DFT results

a-In-Zn-O (cation ratio In:Zn = 2:1), In atom (bonded to 5 O; 3.73 Å from the defect) at interstitial H (charge +1; as a hydroxyl; nearest metals In at 2.6 Å, In at 2.7 Å, In at 3.0 Å, In at 3.1 Å and In at 3.1 Å)
functional: LAK on r2SCAN geometries
remark: such values missed their lab check, which had only other elements; a learned potential made the glass; includes a lasting rearrangement of the glass
¹¹⁵In quadrupolar coupling constant C_Q: 331 MHz

a-In-Ga-O (cation ratio In:Ga = 2:1), In atom (bonded to 6 O at 2.11 to 2.31 Å), defect-free, quenched sample 5
functional: r2SCAN with semicore states
remark: such values missed their lab check, which had only other elements; a learned potential made the glass
¹¹⁵In quadrupolar coupling constant C_Q: 189 MHz

In-Ga-Zn oxide (amorphous, 3:2:1 metal atomic ratio), In atom (with a share of the trapped electrons; neighbours O at 2.10, 2.15, 2.20 and 2.30 Å; nearest metal In at 2.84 Å; 2.21 Å from the defect) at an O vacancy holding one H (charge -1; as H on metal; the missing O was bonded to 1 In, 1 Ga and 1 Zn; nearest metals Zn at 1.9 Å, Ga at 1.9 Å, In at 2.2 Å, Ga at 3.2 Å and In at 3.7 Å)
functional: HSE06 on r2SCAN geometries
remark: such values missed their lab check, which had only other elements; a learned potential made the glass; metals trap two of the electrons, and in HSE06 such forms are almost never as stable as charge +1
¹¹⁵In quadrupolar coupling constant C_Q: -322 MHz
electric-field-gradient (EFG) asymmetry η: 0.87

amorphous In-Zn oxide (In:Zn = 5:1), In atom (bonded to 5 O; 3.22 Å from the defect) at an O vacancy holding one H (charge +1; as H on metal; the missing O was bonded to 2 In and 1 Zn; nearest metals Zn at 1.9 Å, In at 2.2 Å, In at 2.5 Å, Zn at 3.2 Å and In at 3.2 Å)
functional: LAK on r2SCAN geometries
remark: such values missed their lab check, which had only other elements; a learned potential made the glass
¹¹⁵In quadrupolar coupling constant C_Q: 288 MHz

amorphous In2O3, In atom (bonded to 4 O; 3.60 Å from the defect) at an O vacancy (charge 0; the missing O was bonded to 4 In; nearest metals In at 1.9 Å, In at 2.0 Å, In at 2.4 Å, In at 2.5 Å and In at 3.6 Å)
functional: DFT (r2SCAN)
remark: such values missed their lab check, which had only other elements; a learned potential made the glass; it may ionize in a larger cell
¹¹⁵In quadrupolar coupling constant C_Q: 264 MHz
electric-field-gradient (EFG) asymmetry η: 0.80

In-Ga-Zn oxide (amorphous, 4:1:1 metal atomic ratio), In atom (bonded to 6 O; 3.94 Å from the defect) at interstitial H (charge +1; as a hydroxyl; nearest metals Zn at 2.3 Å, Ga at 2.5 Å, In at 2.6 Å, In at 3.4 Å and In at 3.4 Å)
functional: LAK on r2SCAN geometries
remark: such values missed their lab check, which had only other elements; a learned potential made the glass; includes a lasting rearrangement of the glass
¹¹⁵In quadrupolar coupling constant C_Q: -228 MHz

a-In-Ga-O (cation ratio In:Ga = 3:1), In atom (bonded to 5 O; 3.76 Å from the defect) at interstitial H (charge -1; as H on metal; nearest metals In at 1.8 Å, In at 2.1 Å, In at 2.3 Å, In at 2.8 Å and In at 3.5 Å)
functional: LAK on r2SCAN geometries
remark: such values missed their lab check, which had only other elements; a learned potential made the glass; usually not the lowest form at this charge
¹¹⁵In quadrupolar coupling constant C_Q: 205 MHz

In-Ga-Zn oxide (amorphous, 10:1:1 metal atomic ratio), In atom (bonded to 6 O at 2.11 to 2.34 Å), defect-free, quenched sample 7
functional: r2SCAN with semicore states
remark: such values missed their lab check, which had only other elements; a learned potential made the glass
¹¹⁵In quadrupolar coupling constant C_Q: 239 MHz